Calculated properties

Within r2SCAN, Gd at the In position (Gd(In)) in cubic In₂O₃ (indium site of C2 point symmetry, uncharged defect) is found to have a minimum principal value of the onsite force-constant tensor Φii of the gadolinium atom of 14.5 eV/Å², an on-site IFC of Gd (intermediate axis) of 17.6 eV/Å² and an on-site spring constant k_max of gadolinium in the direction of greatest stiffness of 19.2 eV/Å².